Computed values

33R-SiC, under an applied pressure of 12 GPa; r2SCAN; ΔV/V_0 -4.697 %
Pb5S2SeTe2 (I4mm), at 1 GPa; r2SCAN; ΔV/V_0 -2.541 %
Ag2CuIn (No. 156), under an applied pressure of 12 GPa; r2SCAN; ΔV/V_0 -9.579 %
Fe6CoPt2Ni (No. 99), under an applied pressure of 2.5 GPa; r2SCAN; ΔV/V_0 -1.194 %